{"compound": "barium magnesium fluoride", "space_group": "Cmc2_1", "method": "the Bethe-Salpeter equation for an X-ray absorption spectrum (on r2SCAN's bands)", "remark": "at one of F's 4 sites", "cross-section at the first peak of the F K edge by the Bethe-Salpeter equation [Mb]": 2.01}
{"compound": "CaF8HfLi2", "space_group": "I-4", "system": "element: F, site: F2", "method": "the Bethe-Salpeter equation for an X-ray absorption spectrum (on r2SCAN's bands)", "remark": "at one of F's 2 sites", "cross-section at the first peak of the F K edge by the Bethe-Salpeter equation [Mb]": 0.56}
{"compound": "ZnSb2F8", "space_group": "C2/m", "system": "element: F, site: F2", "method": "the Bethe-Salpeter equation for an X-ray absorption spectrum (on r2SCAN's bands)", "remark": "at one of F's 3 sites", "cross-section at the first peak of the F K edge by the Bethe-Salpeter equation [Mb]": 2.02}
{"compound": "BaCaF4", "space_group": "Cmc21", "method": "the Bethe-Salpeter equation for an X-ray absorption spectrum (on r2SCAN's bands)", "remark": "at one of F's 4 sites", "cross-section at the first peak of the F K edge by the Bethe-Salpeter equation [Mb]": 1.64}